formula  symmetry  case  functional  remark  result
Pt₆Pd₅V  Immm  -  r²SCAN + spin-orbit coupling  -  μ_orb of V (spins ∥ c) 0.037 μB
Ga₀.₉₃₇₅Al₀.₀₆₂₅N/In₀.₃₇₅Al₀.₅Ga₀.₁₂₅N heterojunction grown on GaN(0001)  -  -  HSE06 + spin-orbit coupling  this method failed a lab check: barrier for holes  hole barrier from Ga0.9375Al0.0625N into In0.375Al0.5Ga0.125N -0.041 eV
AlGaSe₃  Cc  -  r²SCAN+rVV10  -  1D u_rms(Ga) at 298 K 0.104 Å; 1D u_rms(Al) at 298 K 0.102 Å; 1D u_rms(Se) at 298 K 0.105 Å
Rb2IrF6  P-3m1  193Ir Mössbauer spectrum  r2SCAN  -  electric quadrupole splitting at the iridium nucleus 6.79 mm/s; principal EFG component V_zz at the Ir site 44.0 ×10²¹ V/m²; η of the EFG at Ir 0.00
PtCaP  P-6m2  -  r2SCAN  -  light transmittance τ_v of a 10 nm layer 45 %
AuLaOTe  Cmme  -  r2SCAN  -  root-mean-square displacement of oxygen atoms along a at 298 K 0.082 Å; rms displacement u_rms of O along [010] at T = 298 K 0.085 Å; rms thermal displacement of O atoms parallel to c at 298 K 0.098 Å; root-mean-square displacement of tellurium atoms along a at 298 K 0.096 Å; rms displacement u_rms of Te along [010] at T = 298 K 0.112 Å; rms thermal displacement of Te atoms parallel to c at 298 K 0.091 Å
Ga₄RhCo₂  I4/mmm  -  r²SCAN + spin-orbit coupling  -  μ_orb of Co (spins ∥ c) 0.035 μB
IrNi₂  Immm  -  r2SCAN  -  energy of the lowest plasmon mode 23.96 eV
FeCaO₂I  C2/m  -  r2SCAN  -  Néel point 46 K; mean-field transition temperature T_MF 557 K; Curie–Weiss θ -538 K
Cr₂Se₂BrCl  Pmm2  -  r²SCAN+rVV10 shifted to the HSE06 gap  -  absorption coefficient at 589 nm from direct transitions 13 per μm
URbS₂  R-3m  -  r²SCAN+rVV10  -  DOS(E_F) 0.15 per eV per atom
Co2Rh9Pt  P4/mmm  -  r²SCAN + spin-orbit coupling  -  magnetocrystalline anisotropy K 0.72 MJ/m³; anisotropy energy E_ani 0.37 meV per magnetic atom
MgCd7Te8  F-43m  interstitial Cd  r²SCAN+rVV10 with HSE06 band edges  further charges may be stable  zero-phonon energy for hole capture at a centre of charge 0 1.35 eV; structural relaxation energy after a defect of charge 0 captures a hole 0.17 eV; ⟨ħω⟩ (h⁺ capture, initial q = 0) 17 meV; PL peak position for radiative hole capture by the 0 charge state 1.18 eV; emission linewidth at 300 K for hole capture by the 0 charge state 0.23 eV
Ga₂AuMgSr  Imm2  Mössbauer hyperfine parameters of 197Au  r2SCAN  -  electric quadrupole splitting at the gold nucleus 1.91 mm/s; principal EFG component V_zz at the Au site 17.6 ×10²¹ V/m²; η of the EFG at Au 0.35
bismuth telluride/MoSi₂N₄ van der Waals heterostructure  -  -  r²SCAN+rVV10 with HSE06 band edges  this method failed a lab check: barrier for holes  hole barrier from MoSi₂N₄ into Bi₂Te₃ -0.445 eV
Ir₄NbLa₂Ge₃  P-4m2  -  r2SCAN  -  η of the EFG at La 0.15
In₄CdP₄Se  R3m  -  HSE06 + spin-orbit coupling  -  n_i at 600 K 7.1e+13 per cm³
MoCrMn4  F-43m  -  r²SCAN + spin-orbit coupling  -  orbital magnetic moment of chromium with spins along [1 0 −0.21] -0.026 μB; orbital magnetic moment of manganese with spins along [1 0 −0.21] 0.013 μB; orbital magnetic moment of manganese with spins along the b axis 0.008 μB
Ag₃PtHf₂  P4mm  -  r2SCAN  -  principal EFG component V_zz at the Pt site -16.1 ×10²¹ V/m²; η of the EFG at Pt 0.00
TiCr₂Se₆  C2/m  -  r²SCAN + spin-orbit coupling  -  magnetocrystalline anisotropy K 0.071 MJ/m³; anisotropy energy E_ani 0.043 meV per magnetic atom
Lu₄Sr₃O₉  R3  -  GW (G0W0@r²SCAN)  -  computed lowest direct bandgap 5.64 eV; computed E_g^SOC 5.45 eV; computed SOC-corrected minimum direct gap 5.45 eV
Mn₂K₂O₃  P2₁/c  -  r2SCAN  -  Curie–Weiss θ -745 K
InCoLa₂  P4/mmm  -  r²SCAN + spin-orbit coupling  -  magnetocrystalline anisotropy K -0.26 MJ/m³; anisotropy energy E_ani -0.18 meV per magnetic atom
Zr2FeRh  P4/mmm  -  r²SCAN + spin-orbit coupling  -  μ_orb of Fe (spins ∥ c) 0.027 μB; Fe orbital moment for magnetization along the a axis 0.029 μB
Ga₂Mn₂Ge  C2/m  -  r²SCAN + spin-orbit coupling  -  magnetocrystalline anisotropy K 0.35 MJ/m³; anisotropy energy E_ani 0.086 meV per magnetic atom
Pt₂Pd₇CaSr₂  R-3m  -  r2SCAN  -  principal EFG component V_zz at the Pt site -4.81 ×10²¹ V/m²; η of the EFG at Pt 0.00
Ga₈MnZr₂  P4/mmm  -  r²SCAN + spin-orbit coupling  -  μ_orb of Mn (spins ∥ c) 0.018 μB; Zr orbital moment for magnetization along the a axis 0.005 μB; Mn orbital moment for magnetization along the a axis 0.028 μB
SnIrCa  P4/nmm  Mössbauer hyperfine parameters of 193Ir  r2SCAN  -  electric quadrupole splitting at the iridium nucleus 0.16 mm/s; principal EFG component V_zz at the Ir site 1.04 ×10²¹ V/m²; η of the EFG at Ir 0.00
AuAgK₂Cl₆  C2/m  -  r²SCAN+rVV10 shifted to the HSE06 gap  -  index of refraction at 589 nm 1.48
Na4PbGe2S6  C2  -  r2SCAN  -  root-mean-square displacement of germanium atoms along a at 298 K 0.097 Å; rms displacement u_rms of Ge along [010] at T = 298 K 0.097 Å; rms thermal displacement of Ge atoms parallel to c at 298 K 0.096 Å; root-mean-square displacement of sulfur atoms along a at 298 K 0.114 Å; rms displacement u_rms of S along [010] at T = 298 K 0.115 Å; rms thermal displacement of S atoms parallel to c at 298 K 0.118 Å
Ga₃Ru₂Co  P4/mmm  -  r²SCAN + spin-orbit coupling  -  Co orbital moment for magnetization along the a axis 0.045 μB; Ru orbital moment for magnetization along the a axis 0.009 μB
CuCo₂Sc₂  P4/mbm  -  r2SCAN  -  D_sw 1520 meV Å²; exchange stiffness A 12 pJ/m